* amorphous indium-gallium oxide (1:1 In:Ga), 18 non-hydroxyl O atoms (those within 4 Å of the defect) at an O vacancy holding two H (charge +2; as one H on metal and a hydroxyl; the missing O was bonded to 3 In and 1 Ga; nearest metals In at 2.0 Å, In at 2.2 Å, Ga at 2.4 Å, In at 2.8 Å and In at 3.8 Å): DFT (r2SCAN) (remark: not checked against measurements; a learned potential made the glass; without the cell's charged background, about 0.2 eV higher per unit of positive charge) average initial-state O 1s BE shift vs. the same atoms in the defect-free cell 0.17 eV
* amorphous indium-zinc oxide (5:1 In:Zn), O atom (of a hydroxyl; neighbours Zn at 2.18 Å (which has 5 O), In at 2.27 Å (6 O), In at 2.37 Å (6 O); H at 0.970 Å; 0.97 Å from the defect) at interstitial H (charge -1; as a hydroxyl; nearest metals In at 2.4 Å, Zn at 2.5 Å, In at 2.7 Å, In at 2.9 Å and In at 2.9 Å): HSE06 on r2SCAN geometries (remark: such values missed their lab check; a learned potential made the glass; it may ionize in a larger cell; metals trap two of the electrons, and in HSE06 such forms are almost never as stable as charge +1) C_Q (e²qQ/h) of ¹⁷O -6.28 MHz, η (EFG) 0.46
* reaction Mo((CH3)3CN)2(NH3)* → Mo((CH3)3CNH)((CH3)3CN)(NH2)* on Mo/N-terminated β-Mo2N(001): r2SCAN+rVV10//rev-vdW-DF2 (remark: the same calculation in rev-vdW-DF2 missed its lab check; the program warned about an electronic state) intrinsic activation energy of the surface step, from the adsorbed reactant 0.95 eV
* rutile SnO2 in P42/mnm, Ga on Sn's site next to In on Sn's site, charge -1, spin 1/2, about Cs symmetry, nucleus: Sn with 6 O at 2.02 to 2.10 Å, 3.77 Å from the atom with the most spin: PBEsol on HSE06 geometries (remark: the isotropic part lacks core polarization) isotropic ¹¹⁹Sn hyperfine coupling constant A_iso 30.4 MHz, A_dip(¹¹⁹Sn) (A∥ = A_iso + 2A_dip) -0.33 MHz
* clean titanium (0001) surface, ordered monolayer of the thiol C10H5F17S (R-SH → RS* + ½ H2, R = 1H,1H,2H,2H-perfluorodecyl): BEEF-vdW on rev-vdW-DF2 geometries (remark: not checked against measurements; r2SCAN+rVV10's magnetism here may be an artefact; a small difference, which magnifies errors; at one density or more, without spin, though the layer may be magnetic) differential reaction energy per molecule from 2.25 to 2.69 molecules/nm² (negative = favorable) -3.2 eV, differential reaction energy per molecule from 2.69 to 3.37 molecules/nm² (negative = favorable) -1.9 eV
* a free-standing (100) film of 8 cation layers cut from rock salt (Fm-3m) AlN, 2×2 cell, with 2 H2O taken up on each face per 32 Å² cell: r2SCAN on r2SCAN+rVV10 geometries (remark: not checked against measurements; it may have no barrier to the lower form; sensitive to the arrangement of H; only metastable) abs(E_vac(top face) − E_vac(bottom face)) 0.00 eV
* sphalerite zinc monoselenide, substitutional phosphorus on the selenium site, charge -1: PBEsol (partly with r2SCAN force constants) + T-matrix (remark: not checked against measurements; the defect's scattering is probably a little low; a charged defect's resonance can depend on the cell's size) lowest resonant phonon-scattering frequency, sharp or broad, from the scattering phase shifts 2.8 THz
* amorphous In-Ga-Zn-O (In:Ga:Zn = 3:2:1), Zn atom (with a share of the trapped electrons; neighbours O at 2.01, 2.09 and 2.11 Å; nearest metal Ga at 2.65 Å; 1.59 Å from the defect) at an O vacancy (charge 0; the missing O was bonded to 1 In, 1 Ga and 1 Zn; nearest metals Zn at 1.6 Å, Ga at 1.6 Å, In at 2.2 Å, Ga at 3.2 Å and Ga at 3.7 Å): DFT (r2SCAN) (remark: a learned potential made the glass) change in s-orbital occupation in the atomic sphere relative to the same atom in the defect-free structure 0.05